Calculated properties

Within r²SCAN+rVV10, rock salt Al0.75Sc0.25N with Be on 2.08% of the cation sites and O on 2.08% of the anion sites (stress-free, one quasi-random Al35Sc12BeN47O cell) is found to have a cell volume normalised by the number of cation sites of 18.12 Å³.

Within r²SCAN+rVV10, zinc blende GaN with Be on 16.7% of the cation sites and Ti on 16.7% of the cation sites (stress-free, one quasi-random Ga32Be8Ti8N48 cell) is found to have a cell volume normalised by the number of cation sites of 21.67 Å³.

Within r²SCAN+rVV10, w-GaN:Lu with Lu at 33.3% of cation sites ((0001) film biaxially strained by -2%, one Ga$_{32}$Lu$_{16}$N$_{48}$ SQS, P reversal in 48 f.u., lowest path found, path unconstrained) is found to have a volume per cation at the transition state of 25.75 Å³, a (c/a)_TS of 1.669 and a calculated bandgap energy (at the transition state) of 2.25 eV.

Within r²SCAN+rVV10, layered hexagonal AlN alloyed with B and Gd (8.33% and 8.33% of the cation sublattice, respectively), flat layers imposed (fully relaxed Al$_{40}$B$_4$Gd$_4$N$_{48}$ supercell, one special quasi-random structure) is found to have a cell volume normalised by the number of cation sites of 20.50 Å³ and a ratio of lattice constants c/a of 1.303.

antipolar orthorhombic (Pbca) Hf0.5Zr0.5O2 with Al on 12.5% of the cation sites and compensating vacancies on 3.12% of the O sites (clamped to the polar phase's (001) plane at 0% biaxial strain, in its own lowest orientation, one quasi-random Hf14Zr14Al4O62 cell) was studied in r²SCAN+rVV10, where its cell volume normalised by the number of cation sites equals 32.73 Å³ and its σ$_{in}$-plane, mean (+ tensile, − compressive) equals 2.7 GPa.

tetragonal (P42/nmc) ZrO2 with Y on 6.25% of the cation sites and V on 6.25% of the cation sites (stress-free, one quasi-random Zr28Y2V2O64 cell) was studied in r²SCAN+rVV10, where its cell volume normalised by the number of cation sites equals 33.83 Å³.

lanthanum-doped HfO$_2$ in the polar Pca2_1 phase, La on 12.5% of cation sites with compensating V_O on 3.12% of O sites (0% biaxial strain relative to the polar phase's (001) plane, lowest-energy orientation for this phase, one Hf$_{28}$La$_4$O$_{62}$ SQS cell) was studied in r²SCAN+rVV10, where its cell volume normalised by the number of cation sites equals 34.50 Å³ and its σ$_{in}$-plane, mean (+ tensile, − compressive) equals -0.2 GPa.

layered hexagonal AlN alloyed with Ca and Hf (8.33% and 8.33% of the cation sublattice, respectively), flat layers imposed (film constrained in plane to the (0001) net of the wurtzite phase, equibiaxial strain -2%, alloy modeled by one Al$_{40}$Ca$_4$Hf$_4$N$_{48}$ SQS) was studied in r²SCAN+rVV10, where its cell volume normalised by the number of cation sites equals 20.06 Å³, its ratio of lattice constants c/a equals 1.498 and its σ$_{in}$-plane, mean (+ tensile, − compressive) equals -39.6 GPa.